Sr-doped, O-deficient tetragonal Hf$_{0.5}$Zr$_{0.5}$O$_{2}$ (P42/nmc) with Sr on 3.12% of cation sites and compensating vacancies on 1.56% of O sites, epitaxial constraint: polar phase (111), biaxial strain +3%, orientation of lowest energy for this phase, 1 SQS, Zr$_{16}$Hf$_{15}$SrO$_{63}$ / r²SCAN+rVV10 (remark: this method missed its lab check; the tetragonal cell is distorted, and is tetragonal only on average) / mean static permittivity (at fixed strain): 26.6 / static permittivity normal to the film (at fixed strain, with its fourfold axis at about 55° to the film's normal): 26.6 / lowest principal static permittivity (at fixed strain): 18.8 / middle principal static permittivity (at fixed strain): 28.9 / highest principal static permittivity (at fixed strain): 32.0